At the r2SCAN+rVV10 level, a surface Zn atom (bonded to 3 O, and to Cl of the adsorbate; 1.1 Å below the adsorbate-free surface's top heavy atom; one of 3 alike) beside reacted SiMe3Cl (split into C3H9FSi (with F from the slab, with no bond to the surface) and Cl (on Zn)) on fluorinated wurtzite ZnO(0001), with 5.6 bridging F per nm² (0.92 nm⁻² coverage) (remark: the slab has an unscreened polarization field; other products may be lower) shows a shortest Zn–O bond length of 1.98 Å, a largest bond length d(Zn–O) of 2.05 Å and a substrate–adsorbate bond distance d(Zn–Cl) of 2.54 Å.